Within r²SCAN+rVV10, non-crystalline Ge₁₈Te₈₂ (remark: a learned potential made the glass) is found to have a mass per unit volume of 5.471 g/cm^3, an elastic modulus (E) of 20.3 GPa, a mean coordination number (MCN) of 2.52, a mean bond length ⟨d⟩ of 2.732 angstrom and a formation energy of 0.0839 eV per atom.
Within DFT-HSE06, non-crystalline As₃₁Se₁₂.₄Te₅₆.₆ (remark: a learned potential made the glass) is found to have a calculated band gap E_g excluding band-tail states of 1.40 eV.
Within r²SCAN+rVV10, non-crystalline Ge₂₈S₄₃Se₇Te₂₂ (remark: a learned potential made the glass) is found to have a mass per unit volume of 3.734 g/cm^3, an elastic modulus (E) of 16.9 GPa, a mean coordination number (MCN) of 2.57, a mean bond length ⟨d⟩ of 2.357 angstrom and a formation energy of -0.185 eV per atom.
non-crystalline Ti₀.₈₂Nb₀.₁₈O₂.₀₉ was studied in r²SCAN+rVV10 (remark: a learned potential made the glass), where its mass per unit volume equals 4.126 g/cm^3, its elastic modulus (E) equals 121 GPa, its ⟨CN_cation⟩ equals 5.69, its mean bond length ⟨d⟩ equals 1.945 angstrom and its formation energy equals -3.20 eV per atom.
Within DFT-r2SCAN, amorphous Ta78Y22 oxide (remark: a learned potential made the glass) is found to have a DC dielectric constant of 20.2.
Within r²SCAN with HSE06's shift, amorphous Ge17Si14Se57Te12 (remark: a learned potential made the glass; this method failed a lab check: Tauc gap, between like materials) is found to have a calculated Tauc-plot optical bandgap of 1.34 eV.
Within DFT-r2SCAN, non-crystalline SiO₂-P₂O₅-ZnO-La₂O₃ (12.2 mol% P₂O₅, 10.5 mol% ZnO and 4.1 mol% La₂O₃, balance SiO₂) (remark: a learned potential made the glass) is found to have a DC dielectric constant of 5.34.
amorphous Hf54Si24La11Ti11 oxide was studied in r²SCAN+rVV10 (remark: a learned potential made the glass), where its mass per unit volume equals 6.639 g/cm^3, its elastic modulus (E) equals 108 GPa, its ⟨CN_cation⟩ equals 5.66, its mean bond length ⟨d⟩ equals 2.068 angstrom and its formation energy equals -3.49 eV per atom.
non-crystalline Si₀.₇₁B₀.₂₉OxNy (N/(N+O) = 0.25) was studied in r²SCAN+rVV10 (remark: a learned potential made the glass), where its mass per unit volume equals 2.304 g/cm^3, its elastic modulus (E) equals 85.4 GPa, its ⟨CN_cation⟩ equals 3.67, its mean bond length ⟨d⟩ equals 1.599 angstrom and its formation energy equals -2.30 eV per atom.
non-crystalline Ge₄₂P₁₄Te₄₄ was studied in r²SCAN with HSE06's shift (remark: a learned potential made the glass; this method failed a lab check: Tauc gap, between like materials), where its calculated Tauc-plot optical bandgap equals 0.314 eV.
Within DFT-r2SCAN, amorphous In35Al27Zn20Sn18 oxide (remark: a learned potential made the glass) is found to have a DC dielectric constant of 12.8.
Within r²SCAN+rVV10, non-crystalline Zr₀.₇₇Al₀.₂₃OxNy (N/(N+O) = 0.23) (remark: a learned potential made the glass) is found to have a mass per unit volume of 5.066 g/cm^3, an elastic modulus (E) of 154 GPa, a ⟨CN_cation⟩ of 5.82, a mean bond length ⟨d⟩ of 2.092 angstrom and a formation energy of -3.06 eV per atom.
non-crystalline Ge₄₁Se₃₀Te₂₉ was studied in r²SCAN+rVV10 (remark: a learned potential made the glass), where its mass per unit volume equals 5.002 g/cm^3, its elastic modulus (E) equals 24.5 GPa, its mean coordination number (MCN) equals 2.82, its mean bond length ⟨d⟩ equals 2.555 angstrom and its formation energy equals -0.0627 eV per atom.
non-crystalline Y₂O₃-ZrO₂-Nb₂O₅ (41.3 mol% ZrO₂ and 6.3 mol% Nb₂O₅, balance Y₂O₃) was studied in r²SCAN with HSE06's shift (remark: a learned potential made the glass), where its calculated Tauc-plot optical bandgap equals 4.65 eV and its index of refraction at 633 nm equals 2.062.
non-crystalline Hf₀.₇La₀.₃OxNy (N/(N+O) = 0.31) was studied in r²SCAN+rVV10 (remark: a learned potential made the glass), where its mass per unit volume equals 8.522 g/cm^3, its elastic modulus (E) equals 122 GPa, its ⟨CN_cation⟩ equals 6.03, its mean bond length ⟨d⟩ equals 2.251 angstrom and its formation energy equals -3.07 eV per atom.
Within r²SCAN with HSE06's shift, amorphous Hf39La30Ti18Sc13 oxide (remark: a learned potential made the glass) is found to have a calculated Tauc-plot optical bandgap of 4.49 eV and an index of refraction at 633 nm of 2.107.